DFT results

Task: estimate the DFT-r2SCAN result for TiAgSn in P63/mmc.
Answer: DOS at E_F with SOC 0.46 per eV per atom

Task: estimate the DFT-r2SCAN result for NiPt3Sc4 in Pmmm, #47.
Answer: interband ε_2 at 3 eV 5.5 and interband ε_2 at 5 eV 17

Q: What does DFT-r2SCAN give for InNi5Pt6 in P2/m, #10?
A: The net magnetic moment μ is 0.5 μB per atom.

Task: estimate the DFT-r2SCAN result for AgAu2Mn in Fm-3m, #225.
Answer: atomic volume 17 Å3/atom

Q: What does r²SCAN+rVV10 shifted to the HSE06 gap give for AsCsP2Rb in Fmmm, #69?
A: The refractive index along the a axis at 589 nm is 2.23, the refractive index at 589 nm for light polarized along b is 2.09 and the index of refraction along c at a wavelength of 589 nm is 4.35.

Task: estimate the DFT-r2SCAN result for CaGe3Se4 in Pm.
Answer: average QTAIM charge of Ca 1.49 e, average QTAIM charge of Ge 0.70 e and average QTAIM charge of Se -0.90 e

Q: What does r²SCAN+U give for Ca2Cu(PO4)2 in C2/m?
A: The magnetic ordering temperature in the mean-field approximation is 43 K, the Weiss temperature is -44 K, the energy width of the spin-wave spectrum is 23 meV and the maximum magnon velocity v_max is 17 km/s.

Q: What does DFT-r2SCAN give for Sr2ScRuO6 in Fm-3m?
A: The rate of change of the band gap with pressure is -11.1 meV/GPa, the calculated ∂E_g/∂(ln V) is 1.86 eV, the calculated direct-gap volume deformation potential a_V is 1.31 eV, the d ln M/d ln V is 0.19 and the bulk modulus −V(∂P/∂V) is 168 GPa.

Task: estimate the r²SCAN+U result for Cr2O13P4 in P21/c, #14.
Answer: shortest P–O bond length 1.48 Å and shortest Cr–O bond length 1.91 Å

Task: estimate the DFT-r2SCAN result for Ag2HfZn9 in R-3m, #166.
Answer: atomic volume 15 Å3/atom

Task: estimate the DFT-r2SCAN result for PtRh2Sn4 in C2/m, #12.
Answer: width of the hyperbolic region 0.00 eV and mean imaginary part of the interband dielectric function from 800 to 2500 nm 30

Q: What does DFT-r2SCAN give for Al2In5Ti4 in P2/m, #10?
A: The heat of formation is -0.3 eV atom⁻¹.